{"compound": "tetragonal GdCuMnGe₂", "space_group": "#119", "system": "-2.4% (100) biaxial strain", "method": "DFT (r2SCAN)", "average DOS within approximately ±0.2 eV of the Fermi level [states/eV per atom]": 0.398, "near-EF spin polarization [%]": -37.06, "largest local spin magnetic moment μ_spin [μB]": 7.187, "ΔE vs. the undeformed cell [meV per atom]": 13.62, "average in-plane stress (tensile positive) [GPa]": -5.335}
{"compound": "tetragonal SrCuGaN", "space_group": "#129", "method": "DFT (r2SCAN)", "remark": "doubtful", "average DOS within approximately ±0.2 eV of the Fermi level [states/eV per atom]": 0.278}
{"compound": "orthorhombic V₂CuRuNi₂Ga₂", "space_group": "#21", "method": "LDA+SOC", "average DOS within approximately ±0.2 eV of the Fermi level [states/eV per atom]": 0.872}
{"compound": "BaNi2P2", "space_group": "I4/mmm", "system": "+2.4% biaxial strain in the (001) plane", "method": "HSE12", "average DOS within approximately ±0.2 eV of the Fermi level [states/eV per atom]": 0.439, "ΔE vs. the undeformed cell [meV per atom]": 11.61, "average in-plane stress (tensile positive) [GPa]": 4.038}
{"compound": "tetragonal NbZr₂CN₂", "space_group": "#107", "system": "fixed HfZr₂CN₂ cell", "method": "DFT-PBEsol", "average DOS within approximately ±0.2 eV of the Fermi level [states/eV per atom]": 0.321, "ħω_p (directional average) [eV]": 6.440, "free-carrier plasma energy in the ab plane [eV]": 7.442, "intraband plasma frequency ωp (E ∥ c) [eV]": 3.696, "direction-averaged resistivity scaling figure of merit (ρ0λ) [10⁻¹⁶ Ω m²]": 9.168, "bulk resistivity × MFP, basal plane [10⁻¹⁶ Ω m²]": 7.068}
{"compound": "ZnCo2In", "space_group": "P4/mmm", "method": "rMS-RPBEl", "average DOS within approximately ±0.2 eV of the Fermi level [states/eV per atom]": 0.517, "average vF [10⁵ m/s]": 4.145}
{"compound": "tetragonal Y₂SiTe", "space_group": "#141", "method": "WC", "average DOS within approximately ±0.2 eV of the Fermi level [states/eV per atom]": 0.196}
{"compound": "RhPd3Zn4", "space_group": "P4/mmm", "method": "HSEsol", "average DOS within approximately ±0.2 eV of the Fermi level [states/eV per atom]": 0.161}
{"compound": "tetragonal Mg₂La₂Pd", "space_group": "#139", "method": "vdW-DF-C09", "remark": "doubtful", "average DOS within approximately ±0.2 eV of the Fermi level [states/eV per atom]": 0.881}
{"compound": "tetragonal Y₃PdAg₂", "space_group": "#123", "method": "mBEEF", "average DOS within approximately ±0.2 eV of the Fermi level [states/eV per atom]": 0.679}
{"compound": "C49 HfSi₂", "space_group": "#63", "system": "pressure: 4 GPa", "method": "AM05", "average DOS within approximately ±0.2 eV of the Fermi level [states/eV per atom]": 0.212}
{"compound": "Zn4OTe3", "space_group": "P-43m", "system": "+3% biaxial strain in the (001) plane", "method": "DFT-PBEsol", "remark": "doubtful", "average DOS within approximately ±0.2 eV of the Fermi level [states/eV per atom]": 0.224}
{"compound": "Zr3VN4", "space_group": "Pmm2", "method": "DFT (r2SCAN)", "average DOS within approximately ±0.2 eV of the Fermi level [states/eV per atom]": 0.479}
{"compound": "tetragonal Y₂RhSi₂", "space_group": "#127", "method": "DFT (r2SCAN)", "average DOS within approximately ±0.2 eV of the Fermi level [states/eV per atom]": 0.475}
{"compound": "rhombohedral ZnVN₂", "space_group": "#166", "method": "DFT (r2SCAN)", "average DOS within approximately ±0.2 eV of the Fermi level [states/eV per atom]": 0.632, "average vF [10⁵ m/s]": 2.760, "ħω_p (directional average) [eV]": 4.143, "free-carrier plasma energy in the ab plane [eV]": 4.958, "intraband plasma frequency ωp (E ∥ c) [eV]": 1.522, "direction-averaged resistivity scaling figure of merit (ρ0λ) [10⁻¹⁶ Ω m²]": 9.142}
{"compound": "rhombohedral Sc₂SiTe", "space_group": "#166", "system": "+2% (101̄0) biaxial strain, out-of-plane dimension fixed", "method": "WC", "average DOS within approximately ±0.2 eV of the Fermi level [states/eV per atom]": 0.208, "average vF [10⁵ m/s]": 5.264}